- beta-gallia, nearest-neighbor C_O–Zn_Ga pair, charge +3, at a 4-fold site of Ga and a 3-fold site of O, C1 symmetry, local vibrational mode: the 2nd highest of 3: PBEsol at r2SCAN's lattice (remark: its lab check passed, but had no case like this) harmonic wavenumber 1355 cm^-1
- amorphous WO3 with 4.1 OH/nm² (model of the native oxide on W), reaction C2H5O* → C2H4 + O* + H* at a full inhibitor layer of ethanol (bound by EtOH + OH* → C2H5O* + H2O; 3.4 per nm²), lateral cell area: 1.46 nm²: optB88-vdW//r2SCAN+rVV10 (remark: r2SCAN+rVV10 missed its lab check on layers' densities and losses; may be too low, as electrons probably enter the slab's coarsely sampled conduction band; one patch of a glass that a learned potential made) ΔEr (products adsorbed on the surface) 0.67 eV, reaction energy with products at infinite separation 1.06 eV, desorption energy E_des of the gas-phase product 0.38 eV
- amorphous HfO2 with 6.7 OH per nm², reaction [C11H19O2]* + HfCp(NMe2)3 → NMe2* + [C11H19O2]Hf(C5H5)(NMe2)2* (HfCp(NMe2)3 = (cyclopentadienyl)tris(dimethylamido)hafnium) at a full inhibitor layer of 2,2,6,6-tetramethyl-3,5-heptanedione (enol) (bound by Hthd + OH* → C11H19O2* + H2O; 1.7 per nm²), less one molecule per cell,, 1.19 nm² cell: rev-vdW-DF2//r2SCAN+rVV10 (remark: not checked against measurements; a product has no bond to the surface, and might desorb; one patch of a glass that a learned potential made) ΔEr for forming the adsorbed products from the non-interacting reactants -0.32 eV
- reaction cyclo[CCCHCHCH]* → CHCHCHCC* on Mo/N-terminated β-Mo2N(001): harmonic transition-state theory on r2SCAN+rVV10//rev-vdW-DF2 (remark: the same calculation in rev-vdW-DF2 missed its lab check on barriers) lg(k_fwd/s⁻¹) at 200 °C -0.3, lg(k_fwd/s⁻¹) at 300 °C 2.1, lg(k_fwd/s⁻¹) at 400 °C 3.8, log10 of the reverse rate constant in s⁻¹ at 300 °C 0.8
- the reaction AlH(iPr-amd)* → Al(iPr-amd)* + H* on Cu(111), iPr-amd: N,N'-diisopropylacetamidinate: optB88-vdW//rev-vdW-DF2 (remark: this method puts whole depositions too far uphill) reaction energy relative to isolated adsorbed species, without coadsorbate interactions -0.03 eV
- wurtzite GaN (space group P63mc), Ir on Ga's site, charge +2, no free-carrier scattering, averaged over directions: HSE06 (partly with r2SCAN force constants) + T-matrix and Boltzmann transport (remark: the same calculation in r2SCAN missed its lab check on dopants that give free carriers; the defect's scattering is probably a little low; from a small supercell, whose images affect the defect strongly) threshold defect concentration (10% decrease in lattice thermal conductivity κ_lat, 300 K) 2.5e+18 per cm³, threshold defect concentration (50% decrease in lattice thermal conductivity κ_lat, 300 K) 4.5e+19 per cm³
- niobium(II) sulfide (space group P-6m2), geometry optimized at the r²SCAN level: r2SCAN + SOC + Boltzmann transport with a constant mean free path (remark: the same calculation in r2SCAN missed its lab check) low-field Hall coefficient R0 for H ∥ a at T = 295 K -0.796 ×10⁻¹⁰ m³/C, low-field ordinary Hall coefficient RH at 295 K for B ∥ c -1.25 ×10⁻¹⁰ m³/C, low-field ordinary Hall constant at 295 K, averaged over field directions (positive if hole-like) -0.949 ×10⁻¹⁰ m³/C
- dissociative (e,2e) ionization of gas-phase Ga(AsH3) to AsH3⁺ and neutral Ga: r2SCAN-D4//ωB97X-D3(BJ) (remark: not checked against measurements) thermochemical onset at 0 K 9.99 eV
- Sr-doped monoclinic HfO2 (P21/c) with Sr on 6.25% of cation sites and charge-compensating vacancies on 3.12% of O sites, polar-phase (001) in-plane lattice, ε∥ = 0%, this phase in its lowest-energy epitaxial orientation, single quasirandom Hf30Sr2O62 supercell: DFT (PBEsol) (remark: not checked against measurements) calculated electronic band gap (counting any defect levels) 3.5 eV
- first transition state in the aqueous cleavage of the Si-O bond of SiF3-OSi(OH)3 (a cluster model of SiO2) by water (helped by F⁻), 3 further explicit waters, etchant at 1 mol/L, associative path; at this point: Si-O forms and 2 H transfers: B3LYP-D4/C-PCM silicon–oxygen separation along the bond to the leaving group 1.575 Å, magnitude of the imaginary vibrational frequency 36 cm^-1, Si-O distance (forming bond) 2.587 Å, ∠(forming bond, bond to LG) 79 degrees
- Al3Ni (space group Pnma), Al vacancy, the 4c Al site: r2SCAN + defect scattering theory (remark: not checked against measurements) orientationally averaged specific residual resistivity (dilute limit) 26.9 μΩ cm per at.%, residual resistivity increase per at.% of defects along [100], dilute limit 28.1 μΩ cm per at.%, Δρ0,b/c in the dilute limit 22.8 μΩ cm per at.%, specific residual resistivity along the c axis (dilute limit) 29.7 μΩ cm per at.%
- Sc in place of Al paired with O in place of N at the 180° domain wall on (10-10) in wurtzite AlN, the zigzag inversion boundary IDB*, charge +1, defect at (0.333, 0.667, 0) and (0.667, 0.333, 0) of the non-polar parent's cell, one defect per 93 Å² of wall, wall moving held flat: r2SCAN+rVV10 (remark: not checked against measurements) domain-wall propagation barrier in the absence of the defect, at equal wall area 3.109 eV
- amorphous GaZnO_x (Ga/Zn = 1/2), O atom (bonded to 1 Ga and 3 Zn; to 3 Zn without the defect; 3.99 Å from the defect) at an O vacancy holding one H (charge -1; as H on metal; the missing O was bonded to 1 Ga and 3 Zn; nearest metals Zn at 1.5 Å, Zn at 1.6 Å, Zn at 1.8 Å, Zn at 2.0 Å and Zn at 3.3 Å): r2SCAN meta-GGA (remark: not checked against measurements; a learned potential made the glass; metals trap two of the electrons, and in HSE06 such forms are almost never as stable as charge +1; without the cell's charged background, about 0.2 eV higher per unit of positive charge; with the core hole its sign may differ) initial-state O 1s core-level binding energy shift relative to the O average in the defect-free film -0.19 eV, O 1s binding energy shift without final-state effects, relative to the same atom in the absence of the defect 0.46 eV
- Cu2O(100) with 5.6 bridging OH per nm² (a model of copper's native oxide), reaction O-H* + Ru(tmm)(CO)3 → O-Ru(CO)3(tmm·H)* (Ru(tmm)(CO)3 = tricarbonyl(trimethylenemethane)ruthenium), 1.43 nm² cell, gas at 10 Pa: transition-state theory on rev-vdW-DF2//r2SCAN+rVV10 (remark: this method missed its lab check on sticking probabilities; the product can fall back, so it assumes a further step that takes 1 s; with estimated vibrations) log10 of the site-normalised net rate (s⁻¹) at 150 °C, parallel reactions not considered -12.1, log10 of the site-normalised net rate (s⁻¹) at 250 °C, parallel reactions not considered -12.4, log10 of the site-normalised net rate (s⁻¹) at 350 °C, parallel reactions not considered -12.7, log10 of the site-normalised net rate (s⁻¹) at 450 °C, parallel reactions not considered -12.8
- GaSb (space group F-43m), slip by 1/2[1-10] on (111), in the shuffle set: PBEsol on r2SCAN geometries (remark: not checked against measurements) unstable stacking energy, atoms relaxed only perpendicular to the fault plane 871 mJ/m²
- ligand exchange reaction [Al(H2O)6]³⁺ + C3H6NO2⁻ → [Al(C3H7NO2)(OH)(H2O)4]²⁺ + H2O in water, ligand, in any protonation state: L-alaninate: r2SCAN-D4/SMD//B3LYP-D4 with no outer waters (remark: the same calculation in ωB97M-V/SMD missed its lab check; the method's mean absolute error on like measurements is 8.8 log units) log K for binding at 25 °C 20.3
- bare Ru(0001), band of the rock of CH3 bonded to N (mixed with the antisymmetric deformation of CH3 bonded to N; the highest in wavenumber of 4 such; 4 modes per cell) at the reacting site after the step Hf(NMe2)4 → Hf(NMe2)3* + NMe2*, 1.0 nm² cell: DFT (PBEsol) (remark: not checked against measurements; the product may have lower forms) infrared band strength per cell for out-of-plane polarisation 11 km/mol
- InGaZnO4 (space group P2/m), Si on Ga's site next to a vacancy of Zn, Ga and Zn ordered in rows, charge -1: r2SCAN meta-GGA q_Bader(O) for one atom 3.1 Å from the defect center -1.30 e, O QTAIM charge (single atom, 3.2 Å from the defect centre, lower-valued of 2 site types there) -1.51 e, Bader charge on a single O atom at 3.2 Å from the defect centre, the higher of 2 distinct values there -1.29 e, q_Bader(O) for one atom 3.6 Å from the defect center -1.27 e, q_Bader(Ga) for one atom 3.6 Å from the defect center 1.93 e, q_Bader(Ga) for one atom 4.3 Å from the defect center 1.94 e
- ZrO2 in the tetragonal P42/nmc structure with Sm replacing 18.8% of the cations, charge-balanced by vacancies on 4.69% of the O sites, fully relaxed Zr26Sm6O61 supercell, one special quasi-random structure: DFT-LDA (remark: not checked against measurements; the cell is held, and may deform if free; nearer to cubic than to tetragonal) ⟨ε∞⟩ 5.36
- ZrO2, polar orthorhombic Pca21 structure, O sublattice 1.56% vacant with no charge compensation, Zr32O63 supercell, 0% biaxial strain in the (111) film plane, monodomain, long axis in direction 1 and fluorite-referenced polarization in direction 3: r2SCAN+rVV10 (remark: not checked against measurements) elastic stiffness constant C11 376 GPa, elastic stiffness constant C22 380 GPa, elastic stiffness constant C33 356 GPa, elastic stiffness constant C23 122 GPa, elastic stiffness constant C13 110 GPa, elastic stiffness constant C12 149 GPa
- zero-bias junction of w-Zn0.67Mg0.33O(0001) with N-terminated TaN(111) on both sides, rock-salt TaN strained to fit a film 8 cation layers thick, ordered alloy with the less common cation in zigzag chains, sharp interfaces, single domain, polarized toward the interface in question: r2SCAN+rVV10 (remark: not checked against measurements; an electrode reconstructed) interface distance d from the film's terminal cations to the electrode's first atomic layer 2.03 Å, vertical buckling in the electrode's terminating layer at the interface 0.05 Å, net charge of the nearer electrode half by Bader partitioning, normalised to interface area -2.68 e/nm², Bader atomic charge averaged over the film's outermost O atoms -1.41 e, Δz_max of the film's O beyond its outermost cations -0.63 Å
- ionizing collision of an electron with a free TaF3(NH2) molecule producing TaF2(NH2) + F⁺ + 2e: ωB97M-V//ωB97X-D3(BJ) (remark: not checked against measurements) thermochemical onset at 0 K 23.16 eV
- amorphous In-Ga-Zn oxide (In:Ga:Zn = 1:3:2), Ga atom (bonded to 4 O; 2.80 Å from the defect) at an O vacancy (charge +2; the missing O was bonded to 1 In and 2 Ga; nearest metals Ga at 2.3 Å, In at 2.3 Å, Ga at 2.8 Å, Ga at 3.2 Å and Ga at 3.2 Å): r2SCAN meta-GGA (remark: not checked against measurements; a learned potential made the glass; without the cell's charged background, about 0.2 eV higher per unit of positive charge; with the core hole its sign may differ) initial-state Ga 1s core-level binding energy shift relative to the Ga average in the defect-free film 0.48 eV, Ga 1s binding energy shift without final-state effects, relative to the same atom in the absence of the defect 0.01 eV
- cadmium(II) telluride (space group F-43m), 1/2[1-10](111) slip, shuffle set, p = 10×10²⁰ cm⁻³: HSE06 on r2SCAN geometries (remark: not checked against measurements) unstable stacking energy, atoms relaxed only perpendicular to the fault plane 468 mJ/m²